ωB97X-D3(BJ) predicts that the transition state of the gas-phase protolysis TaH2Cp2F + HF → TaHCp2F2 + H2 (singlet PES) has a distance between the Ta and H atoms of the bond being broken of 2.01 angstrom, a Mayer bond order of the breaking Ta–H bond of 0.41, a distance between the H and F atoms of the bond being broken of 1.25 angstrom, a Mayer bond order of the breaking H–F bond of 0.32, a forming Ta–F bond length of 2.36 angstrom and a MBO(Ta···F) for the bond being formed of 0.37.